Calculated properties

monoclinic SrGe₂I₅Br (Cm)
functional: hybrid DFT (HSE06)
remark: doubtful: it includes the strain energy of another functional's geometry
formation energy referenced to the C2/m phases of SrGe₂Br₆ and SrGe₂I₆: 13.90 meV per atom

SrGe2IBr5 (Cm)
functional: DFT-LDA
remark: doubtful: it includes the strain energy of another functional's geometry
formation energy referenced to the C2/m phases of SrGe₂Br₆ and SrGe₂I₆: 0.780 meV per atom

monoclinic SrGe₂I₃Br₃ (Cm)
functional: rev-vdW-DF2
formation energy referenced to the C2/m phases of SrGe₂Br₆ and SrGe₂I₆: 1.546 meV per atom